r2SCAN+rVV10 with dielectric-dependent hybrid r2SCAN band edges run on magnesium silicon arsenide (110) (I-42d) on top of silver gallium sulfide (110) (I-42d), fit 2 (remark: this method missed its lab check) finished: band offset VBM(MgSiAs2) − VBM(AgGaS2) = 0.94 eV, band offset CBM(MgSiAs2) − CBM(AgGaS2) = 0.26 eV
DFT (r2SCAN) run on zirconia–HfPb interface (remark: a learned potential made the glass) finished: vacuum work function of the separated metal slab = 3.746 eV, work of separation with slabs frozen at the interface geometry = 1.843 J/m²
r2SCAN+rVV10 run on niobium carbide (100) (Fm-3m)/magnesium cyanamide (01-12) (R-3m) interface (remark: this method failed a lab check: work of separation) finished: interfacial work of separation = 0.94 J/m²
r2SCAN+rVV10 with HSE06 band edges run on In(101) on ZnF2(100) (rutile structure) finished: electron Schottky barrier = 0.46 eV
r2SCAN+rVV10 with HSE06 band edges run on zinc germanium arsenide (100) (I-42d) on top of zinc germanium phosphide (100) (I-42d), fit 3 (remark: not checked against measurements) finished: band offset VBM(ZnGeAs2) − VBM(ZnGeP2) = 0.49 eV, band offset CBM(ZnGeAs2) − CBM(ZnGeP2) = -0.36 eV
r2SCAN+rVV10 run on rock salt-type strontium oxide (001) covered by platinum(111) finished: film–substrate separation = 2.57 Å
r2SCAN+rVV10 run on I41/a BaMoO4(101) on P2/c LuTaO4(010) finished: interfacial work of separation = 0.64 J/m², smallest cross-interface atomic separation = 2.21 Å, dipole potential step across the interface = -2.51 eV
r2SCAN with HSE06 band edges run on NbZn3/Ga2AsP(001) Schottky contact (remark: this method failed its lab check) finished: electron Schottky barrier = 1.07 eV, hole Schottky barrier = 0.74 eV
r2SCAN+rVV10 with HSE06 band edges run on tungsten disilicide (001) (I4/mmm)/Cu2HgSiS4(110) (Pmn2_1) (remark: this method failed a lab check: a barrier's change between two metals on one substrate) finished: electron Schottky barrier = 0.33 eV, hole Schottky barrier = 1.31 eV
r2SCAN with hybrid band edges run on 4H-SiC/Hf0.6La0.4O1.8 interface (remark: a learned potential made the glass; this method failed a lab check: barrier for electrons) finished: conduction band offset (barrier for electrons) = 0.264 eV
r2SCAN with HSE06 band edges run on ZrIr2/cadmium telluride (001) Schottky contact (remark: this method failed its lab check) finished: electron Schottky barrier = 0.81 eV, hole Schottky barrier = 0.43 eV
r2SCAN+rVV10 with dielectric-dependent hybrid r2SCAN band edges run on I-42d AgAlTe2(103) on I-42d AgInSe2(103), fit 3 (remark: not checked against measurements) finished: band offset VBM(AgAlTe2) − VBM(AgInSe2) = 0.33 eV, band offset CBM(AgAlTe2) − CBM(AgInSe2) = 1.57 eV
r2SCAN+rVV10 run on silicon carbide (110) (zinc blende type) covered by platinum(001) finished: film–substrate separation = 1.77 Å
DFT (r2SCAN) run on Ti3Ga on SiGe(001) finished: γ_int = -0.03 J/m²
DFT (r2SCAN) run on N in place of Ge or Si at the interface of Ge on Si0.25Ge0.75(001), 1.59×10¹⁴ per cm² (remark: another sort of site lies lower; the alloy is an ordered stand-in) finished: energy at the Ge site in the second atomic layer of Si0.25Ge0.75 relative to the main interface site = 0.02 eV, energy at the Si site in the second atomic layer of Si0.25Ge0.75 relative to the main interface site = 0.02 eV, energy on the Ge site in the first atomic layer of Si0.25Ge0.75 relative to the main interface site = 0.00 eV, energy of the substitutional solute deep inside the Ge region, relative to the primary interface site = 0.17 eV
r2SCAN+rVV10 with HSE06 band edges run on gallium oxide (01−12) (corundum type) covered by silver(001) finished: electron Schottky barrier = 1.15 eV
r2SCAN+rVV10 run on lanthanum oxide (0001) (P-3m1)/gold(III) oxide (010) (Fdd2) interface finished: interfacial work of separation = 2.29 J/m², smallest cross-interface atomic separation = 1.96 Å, dipole potential step across the interface = -1.65 eV
DFT (r2SCAN) run on gallium nitride/Si0.6Al0.4O0.72N0.72 interface (remark: a learned potential made the glass) finished: density of the insulating layer = 2.559 g/cm3, electronic dielectric constant of the gate insulator = 2.982
r2SCAN+rVV10 run on magnesium fluoride (100) (P4_2/mnm)/cadmium tin arsenide (101) (I-42d) interface finished: interfacial work of separation = 0.26 J/m², smallest cross-interface atomic separation = 2.45 Å, dipole potential step across the interface = 0.36 eV
DFT (r2SCAN) run on dinickel silicide/gallium nitride (0001) Schottky contact finished: γ_int = 2.12 J/m²
r2SCAN with HSE06 band edges run on gold/In2AsP(001) Schottky contact (remark: this method failed a lab check: a barrier's change between two contacts on one III–V crystal; this method failed a lab check: a barrier's change between two nitrides or other such compounds on Si or Ge) finished: electron Schottky barrier = 0.06 eV, hole Schottky barrier = 0.69 eV
r2SCAN+rVV10 with HSE06 band edges run on Ti5Te4(100) (I4/m)/Sc4C3(110) (I-43d) (remark: this method failed a lab check: a barrier's change between two metals on one substrate) finished: electron Schottky barrier = 0.85 eV, hole Schottky barrier = 0.11 eV
r2SCAN+rVV10 with HSE06 band edges run on P42/mnm TaO2(100) on P63/m Si3N4(10-10) (remark: this method failed a lab check: a barrier's change between two metals on one substrate) finished: electron Schottky barrier = 3.25 eV, hole Schottky barrier = 2.54 eV
r2SCAN+rVV10 run on germanium dioxide (100) (P4_2/mnm)/KHgF3(100) (Pm-3m) interface finished: interfacial work of separation = 1.56 J/m², smallest cross-interface atomic separation = 1.81 Å, dipole potential step across the interface = 2.63 eV
HSE06+SOC run on Mg0.9375Hg0.0625Se/MgSe0.6875S0.3125 heterojunction, pseudomorphic on InP(001) finished: band offset CBM(MgS0.3125Se0.6875) − CBM(Hg0.0625Mg0.9375Se) = 0.265 eV, band offset VBM(Hg0.0625Mg0.9375Se) − VBM(MgS0.3125Se0.6875) = 0.259 eV, calculated Eg(Hg0.0625Mg0.9375Se) = 3.130 eV, calculated Eg(MgS0.3125Se0.6875) = 3.653 eV
hybrid DFT (HSE06) run on Al on the shared Ge/Si sublattice at the interface of CoSi2(001) with Si0.5Ge0.5(001), 1.62×10¹⁴ per cm² (remark: an idealized interface; the same calculation in r2SCAN failed its lab check) finished: change in n-type Schottky barrier height (doped − undoped) = 0.18 eV
DFT (r2SCAN) run on LaPt5/silicon(111) Schottky contact finished: γ_int = -1.20 J/m²
dielectric-dependent PBE0 run on 4H-SiC/Hf0.5Y0.5O1.5N0.17 interface (remark: a learned potential made the glass) finished: calculated dielectric film band gap (Eg) = 4.985 eV
r2SCAN with hybrid band edges run on gallium nitride/Nd0.7P0.3O1.8 interface (remark: a learned potential made the glass; 4f levels left out) finished: valence band offset (barrier for holes) = 0.513 eV
r2SCAN with HSE06 band edges run on Ta5B6/Ga2AsP(001) Schottky contact (remark: this method failed its lab check) finished: electron Schottky barrier = 1.22 eV, hole Schottky barrier = 0.58 eV
r2SCAN+rVV10 with HSE06 band edges run on Pm-3m FeCo(110) on P-4m2 AlInAs2(100) [zincblende (110)] (remark: this method failed a lab check: a barrier's change between two metals on one substrate) finished: electron Schottky barrier = 0.27 eV, hole Schottky barrier = 1.13 eV
r2SCAN with HSE06 band edges run on PtSi on Si(111), with segregated Ag (remark: this method failed its lab check) finished: electron Schottky barrier = 0.69 eV, hole Schottky barrier = 0.42 eV